Computed values

Task: estimate the r2SCAN+rVV10 result for Mg substituting for W in free-standing monolayer 2H-WS2 (remark: such values missed their lab check).
Answer: trap level E_t − E_v (-1/-2) 2.06 eV, trap depth E_c − E_t (-1/-2) -0.08 eV and defect level ε(-1/-2) with respect to the vacuum level -3.90 eV

Task: estimate the HSE06 hybrid DFT result for free-standing GaS monolayer with O at the S site (remark: such values missed their lab check).
Answer: trap level E_t − E_v (0/-1) 3.43 eV, trap depth E_c − E_t (0/-1) -0.19 eV and defect level ε(0/-1) with respect to the vacuum level -3.35 eV

Task: estimate the r2SCAN+rVV10 with spin–orbit coupling result for Zr_Mo–V_Se complex in free-standing monolayer 2H-MoSe2 (remark: its spin or shape changed in this method; such values missed their lab check).
Answer: trap level E_t − E_v (0/-1) 0.52 eV, trap depth E_c − E_t (0/-1) 0.94 eV, defect level ε(0/-1) with respect to the vacuum level -4.96 eV, trap level E_t − E_v (-1/-2) 1.30 eV, trap depth E_c − E_t (-1/-2) 0.16 eV and defect level ε(-1/-2) with respect to the vacuum level -4.18 eV

Task: estimate the dielectric-dependent range-separated hybrid r2SCAN result for Nb_Mo–H_ad complex in free-standing monolayer 2H-MoS2 (remark: depends on the cell's size; the same atoms are lower as another defect; such values missed their lab check).
Answer: trap level E_t − E_v (+1/0) 0.10 eV, trap depth E_c − E_t (+1/0) 2.65 eV and defect level ε(+1/0) with respect to the vacuum level -6.56 eV

Q: What does r2SCAN+rVV10 with spin–orbit coupling give for N2 substituting for Se in freestanding monolayer 2H-WSe2 (remark: the same atoms are lower as another defect; such values missed their lab check)?
A: The trap level E_t − E_v (-1/-2) is 2.02 eV, the trap depth E_c − E_t (-1/-2) is -0.60 eV and the defect level ε(-1/-2) with respect to the vacuum level is -3.07 eV.

Task: estimate the r2SCAN+rVV10 result for free-standing InSe monolayer with C at the Se site (remark: a lower state was found; such values missed their lab check).
Answer: trap level E_t − E_v (+2/+1) -0.32 eV, trap depth E_c − E_t (+2/+1) 2.39 eV and defect level ε(+2/+1) with respect to the vacuum level -6.59 eV

Task: estimate the DD-r2SCAN result for a substitutional silicon impurity at the gallium site adjacent to a substitutional lithium impurity at the zinc site in InGaZnO4 [No. 10] (with its cations ordered, in its lowest form at each charge) (remark: not checked against measurements).
Answer: trap level E_t − E_v (+1/0) 1.03 eV, pressure coefficient of ε(+1/0) − E_V -22 meV/GPa and d[E_C − ε(+1/0)]/dP 45 meV/GPa

Q: What does r2SCAN+rVV10 give for V_N–C_B pair in isolated 1L h-BN (remark: such values missed their lab check)?
A: The trap level E_t − E_v (+2/+1) is -1.16 eV, the defect level ε(+2/+1) with respect to the vacuum level is -7.20 eV, the trap level E_t − E_v (+1/0) is 1.22 eV, the defect level ε(+1/0) with respect to the vacuum level is -4.82 eV, the trap level E_t − E_v (0/-1) is 4.61 eV and the defect level ε(0/-1) with respect to the vacuum level is -1.43 eV.

Task: estimate the r2SCAN with HSE06 band edges result for a substitutional hydrogen impurity at the arsenic site in CuAu-I Ga0.5Al0.5As (an ordered alloy).
Answer: trap level E_t − E_v (+2/0) 0.67 eV, trap depth E_c − E_t (+2/0) 1.18 eV, trap level E_t − E_v (0/-2) 1.32 eV and trap depth E_c − E_t (0/-2) 0.53 eV

Task: estimate the DD-r2SCAN result for Ti on Si's site next to a vacancy of C in 4H-SiC [P63mc] (on the hexagonal site of C and the quasi-cubic site of Si, net spin 1 μB at charge -1 and 0 μB at charge -2).
Answer: trap level E_t − E_v (-1/-2) 2.60 eV and trap depth E_c − E_t (-1/-2) 0.90 eV

Task: estimate the G0W0@r2SCAN + r2SCAN relaxation energies result for interstitial As in HfO2 [Pca21] (remark: a lower state may be missing; the host's gap may be too narrow; not converged with the cell's size; not checked against measurements).
Answer: trap level E_t − E_v (+1/-1) 3.84 eV

Task: estimate the HISS result for an oxygen vacancy in baddeleyite (ZrO2) (on the O site with 4 Zr neighbours at a mean 2.21 Å, net spin 1 μB at charge +1 and 0 μB at charge 0, in a metastable form at charge +1) (remark: this method missed its lab check).
Answer: trap level E_t − E_v (+1/0) 4.33 eV and trap depth E_c − E_t (+1/0) 1.81 eV

Q: What does DD-r2SCAN give for a substitutional lithium impurity at the gallium site adjacent to a substitutional fluorine impurity at the oxygen site in β-Ga2O3 [No. 12] (in its lowest form at each charge) (remark: not checked against measurements)?
A: The trap level E_t − E_v (+1/0) is 1.82 eV, the pressure coefficient of ε(+1/0) − E_V is -10 meV/GPa and the d[E_C − ε(+1/0)]/dP is 54 meV/GPa.

Task: estimate the DD-r2SCAN result for a substitutional gold impurity at the silicon site in α-quartz SiO2 (net spin 1 μB at charge -2 and 0 μB at charge -3, in a metastable form at charge -2) (remark: an unsure charge correction).
Answer: trap level E_t − E_v (-2/-3) 8.50 eV and trap depth E_c − E_t (-2/-3) 2.08 eV

Task: estimate the HSE06 + a hydrogenic model with r2SCAN's band mass result for a zinc interstitial defect in hexagonal CdSe (remark: a lower state may be missing; spin-orbit coupling matters here, and is left out; this method missed its lab check).
Answer: trap level E_t − E_v (+1/0) 1.57 eV and trap depth E_c − E_t (+1/0) 0.02 eV

Q: What does r2SCAN+rVV10 with HSE06 band edges give for a tungsten interstitial defect in wurtzite CdS (remark: a lower state may be missing; spin-orbit coupling matters here, and is left out; less sure for a partly filled d or f shell; an unsure finite-size correction; a charge may not be stable)?
A: The trap level E_t − E_v (+3/+2) is 1.49 eV and the trap depth E_c − E_t (+3/+2) is 0.73 eV.

Task: estimate the HSE06 hybrid DFT result for F on O's site next to interstitial H in alpha-Al2O3 [R-3c] (in its lowest form at each charge) (remark: the pair may not be bound; not checked against measurements).
Answer: trap level E_t − E_v (+2/0) 4.94 eV, pressure coefficient of ε(+2/0) − E_V -5 meV/GPa and d[E_C − ε(+2/0)]/dP 56 meV/GPa

Q: What does DD-RSH-CAM give for a zinc interstitial defect in zinc-blende Ge0.5Si0.5 (remark: a lower state may be missing; a charge may not be stable; this method missed its lab check)?
A: The trap level E_t − E_v (+2/+1) is 0.18 eV and the trap depth E_c − E_t (+2/+1) is 0.83 eV.

Q: What does HISS give for Ir on Si's site in beta-Si3N4 [P63/m] (net spin 0 μB at charge -3 and 1 μB at charge -4) (remark: an unsure charge correction; this method missed its lab check)?
A: The trap level E_t − E_v (-3/-4) is 5.14 eV and the trap depth E_c − E_t (-3/-4) is 1.48 eV.

Task: estimate the dielectric-dependent range-separated hybrid r2SCAN result for Nb on Hf's site in free-standing monolayer 1T-HfS2 (remark: such values missed their lab check).
Answer: trap level E_t − E_v (+1/0) 1.47 eV, trap depth E_c − E_t (+1/0) 1.58 eV, defect level ε(+1/0) with respect to the vacuum level -6.02 eV, trap level E_t − E_v (0/-1) 2.12 eV, trap depth E_c − E_t (0/-1) 0.94 eV and defect level ε(0/-1) with respect to the vacuum level -5.38 eV

Q: What does rev-vdW-DF2 give for interstitial Cr inside the layer in free-standing monolayer 2H-MoTe2 (remark: such values missed their lab check)?
A: The trap level E_t − E_v (+2/+1) is -0.27 eV, the trap depth E_c − E_t (+2/+1) is 1.38 eV and the defect level ε(+2/+1) with respect to the vacuum level is -5.35 eV.

Task: estimate the DD-r2SCAN result for a substitutional platinum impurity at the hafnium site in ordered Hf0.5Zr0.5O2 [No. 7] (net spin 1 μB at charge -3 and 0 μB at charge -4) (remark: it has rearranged away from the named sites; one charge is never the lowest (negative U)).
Answer: trap level E_t − E_v (-3/-4) 4.14 eV and trap depth E_c − E_t (-3/-4) 2.19 eV

Q: What does HSE06 hybrid DFT give for a boron interstitial defect in alpha-GeTe [No. 160] (remark: a lower state may be missing; spin-orbit coupling matters here, and is left out; a charge may not be stable; this method missed its lab check)?
A: The trap level E_t − E_v (-2/-3) is 0.43 eV and the trap depth E_c − E_t (-2/-3) is 0.29 eV.

Task: estimate the r2SCAN with HSE06 band edges result for a substitutional zirconium impurity at the beryllium site in wurtzite BeO [No. 186] (remark: less sure for a partly filled d or f shell; a charge may not be stable; the host's gap may be too narrow).
Answer: trap level E_t − E_v (0/-1) 8.30 eV, trap depth E_c − E_t (0/-1) 1.26 eV, trap level E_t − E_v (-1/-2) 8.50 eV and trap depth E_c − E_t (-1/-2) 1.06 eV